{"compound": "Li2 Na1 P1", "space_group": "Fm-3m, No. 225", "method": "PBEsol", "electron band mass [m_e]": 0.31}
{"compound": "Ag1 Cu1 Se3 Si1", "space_group": "P21, No. 4", "method": "r2SCAN", "electron band mass [m_e]": 0.13}
{"compound": "Cs2 F4 Zn1", "space_group": "I4/mmm, No. 139", "method": "HSEsol+SOC", "electron band mass [m_e]": 0.43}
{"compound": "diyttrium triselenide (Y2Se3)", "space_group": "R-3c, No. 167", "method": "r2SCAN", "electron band mass [m_e]": 0.88}